At the BLYP level, a neutral S-on-Pd antisite in Pd3Ag2S (space group P4132) (24-atom cell, from the pure elements) (remark: doubtful: it includes the strain energy of another functional's geometry) shows a formation energy of 1.7 eV.
According to PET-OMAD-S (machine-learned potential), a neutral interstitial nitrogen atom in CuIn4 (space group C2/m) (30-atom supercell, In-rich conditions) has a formation energy of 1.2 eV.
According to SOGGA11, a neutral cesium-on-potassium antisite defect in Cs4KCuO2Se (space group P4/mmm) (36-atom cell, μ_i = μ_i(pure element)) (remark: doubtful: it includes the strain energy of another functional's geometry) has a formation energy of 0.8 eV.
According to PBEsol, a neutral vacancy on the zirconium sublattice (site 2 of 2) in Zr8ZnN4 (space group P-1) (26-atom cell, μ_i = μ_i(pure element)) (remark: doubtful: it relaxed to a cell whose proportions differ from the given one's by over 8%) has a formation energy of 3.8 eV.